Simulation summary

When Na4H3F (P4/mmm) (+0.75% shear strain between [110] and [001]) is calculated with BLYP+D3(BJ) (remark: without LO-TO splitting), the highest zone-center phonon frequency is 1009 cm⁻¹.